- gaseous SnMe3(OCH2CF3), name: trimethyl(2,2,2-trifluoroethoxo)tin: ωB97M-V//ωB97X-D3(BJ) (remark: not checked against measurements; the ion is at best metastable) anion vertical detachment energy 1.83 eV
- gaseous Ir(OMe), name: methoxoiridium: CCSD(T)//ωB97X-D3(BJ) (remark: not checked against measurements; a ground state's spin is unsure; not a one-electron transition, so may not be a spectrum's first strong band) anion vertical detachment energy 1.55 eV